DFT results

We ran SevenNet-l3i5 (machine-learned potential) on ordered In1.5Al0.5O3 (R3) and found that its G_H is 71.66 GPa, its Hill Young's modulus E_H is 187.7 GPa, its elastic stiffness coefficient c11 is 294.1 GPa, its elastic stiffness coefficient c12 is 143.7 GPa, its elastic stiffness coefficient c13 is 99.96 GPa and its elastic stiffness coefficient c33 is 227.6 GPa. When inverse spinel magnesium gallium oxide (Imma) is calculated with PBE, the G_H is 89.35 GPa, the Hill Young's modulus E_H is 228.1 GPa, the isotropic Poisson ratio (VRH) is 0.277, the polycrystalline P-wave velocity is 7.500 km s⁻¹ and the aggregate shear-wave velocity V_S is 4.169 km s⁻¹. When CdHgSTe (P3m1) is calculated with PET-OMat-S (machine-learned potential), the G_H is 8.95 GPa, the Hill Young's modulus E_H is 24.94 GPa, the elastic stiffness coefficient c11 is 52.95 GPa, the elastic stiffness coefficient c12 is 33.65 GPa, the elastic stiffness coefficient c13 is 27.29 GPa and the elastic stiffness coefficient c33 is 71.60 GPa. We ran PET-OMat-S (machine-learned potential) on InAl2As3 (P3m1) and found that its G_H is 33.43 GPa, its Hill Young's modulus E_H is 84.46 GPa, its elastic stiffness coefficient c11 is 108.8 GPa, its elastic stiffness coefficient c12 is 36.92 GPa, its elastic stiffness coefficient c13 is 30.57 GPa and its elastic stiffness coefficient c33 is 121.2 GPa. When In2Ga4P3As3 (P3m1) is calculated with PET-OMat-S (machine-learned potential), the G_H is 33.86 GPa, the Hill Young's modulus E_H is 85.49 GPa, the elastic stiffness coefficient c11 is 104.6 GPa, the elastic stiffness coefficient c12 is 38.32 GPa, the elastic stiffness coefficient c13 is 30.53 GPa and the elastic stiffness coefficient c33 is 133.0 GPa. We ran r2SCAN on CaMg2Bi2 (P-3m1) and found that its G_H is 25.60 GPa, its Hill Young's modulus E_H is 62.55 GPa, its elastic stiffness coefficient c11 is 74.93 GPa, its elastic stiffness coefficient c12 is 25.22 GPa and its elastic stiffness coefficient c13 is 18.11 GPa. When ordered Mg0.4Cd0.2Zn0.4O (R3m) is calculated with MACE-MPA-0 (machine-learned potential), the G_H is 36.63 GPa, the Hill Young's modulus E_H is 98.54 GPa, the elastic stiffness coefficient c11 is 166.9 GPa, the elastic stiffness coefficient c12 is 76.14 GPa, the elastic stiffness coefficient c13 is 67.88 GPa and the elastic stiffness coefficient c33 is 196.7 GPa. When SnHgSe2 (Cm) is calculated with PET-OMat-S+D3(BJ) (machine-learned potential), the G_H is 12.20 GPa, the Hill Young's modulus E_H is 31.56 GPa and the isotropic Poisson ratio (VRH) is 0.293. When CaHfO2F2 (R3m) is calculated with SevenNet-0 (machine-learned potential), the G_H is 56.93 GPa, the Hill Young's modulus E_H is 148.8 GPa, the elastic stiffness coefficient c11 is 216.1 GPa, the elastic stiffness coefficient c12 is 109.5 GPa, the elastic stiffness coefficient c13 is 84.65 GPa and the elastic stiffness coefficient c33 is 180.4 GPa. We ran PET-OMat-S (machine-learned potential) on MgY2S4 (P-6m2) and found that its G_H is 8.69 GPa, its Hill Young's modulus E_H is 24.70 GPa, its elastic stiffness coefficient c11 is 58.52 GPa, its elastic stiffness coefficient c12 is 48.62 GPa, its elastic stiffness coefficient c13 is 36.86 GPa and its elastic stiffness coefficient c33 is 116.6 GPa. When zinc tin nitride (Ima2) is calculated with PET-OMat-S+D3(BJ) (machine-learned potential), the G_H is 65.32 GPa, the Hill Young's modulus E_H is 169.1 GPa, the maximum phonon frequency at Γ (simulation cell) is 634.0 1/cm and the energy relative to the R3m ordering is -45.01 meV atom⁻¹. We ran GFN1-xTB (tight binding) on In4GaP3As2 (R3m) and found that its G_H is 21.40 GPa, its Hill Young's modulus E_H is 57.64 GPa, its elastic stiffness coefficient c11 is 91.60 GPa, its elastic stiffness coefficient c12 is 48.20 GPa, its elastic stiffness coefficient c13 is 43.90 GPa and its elastic stiffness coefficient c33 is 110.8 GPa. We ran MACE-MPA-0 (machine-learned potential) on Ag6AlSb (Pmm2) and found that its G_H is 18.13 GPa, its Hill Young's modulus E_H is 50.29 GPa, its isotropic Poisson ratio (VRH) is 0.387, its polycrystalline P-wave velocity is 3.332 km s⁻¹, its aggregate shear-wave velocity V_S is 1.431 km s⁻¹ and its Debye temperature (elastic) is 181.5 K. When hawleyite (cadmium monosulfide) is calculated with Stillinger-Weber (force field), the G_H is 41.66 GPa, the Hill Young's modulus E_H is 101.8 GPa, the elastic stiffness coefficient c11 is 108.0 GPa, the elastic stiffness coefficient c12 is 37.56 GPa, the elastic stiffness coefficient c44 is 46.59 GPa and the isotropic Poisson ratio (VRH) is 0.222. In experiments on CdS (P63mc), the Young's modulus is 45 GPa. In experiments on CdS (hexagonal, P63mc), the shear modulus is 15 GPa (293 K, polycrystal average from single-crystal data) and the Poisson's ratio is 0.38 (polycrystal, 293 K). We ran SevenNet-l3i5+D3(BJ) (machine-learned potential) on ordered In0.25Ga0.75Se (P3m1) and found that its G_H is 13.73 GPa, its Hill Young's modulus E_H is 35.86 GPa, its elastic stiffness coefficient c11 is 73.27 GPa, its elastic stiffness coefficient c12 is 34.29 GPa, its elastic stiffness coefficient c13 is 11.43 GPa and its elastic stiffness coefficient c33 is 39.60 GPa. When ordered Sc0.4In0.2Al0.4N (R3m) (R3m order with 12% unlike pairs) is calculated with PET-OMat-S (machine-learned potential), the G_H is 121.9 GPa, the Hill Young's modulus E_H is 304.1 GPa, the maximum phonon frequency at Γ (simulation cell) is 697.9 1/cm, the E − E(R-3m order, 0% unlike pairs) is -8.574 meV atom⁻¹, the isotropic Poisson ratio (VRH) is 0.248 and the polycrystalline P-wave velocity is 8.395 km s⁻¹.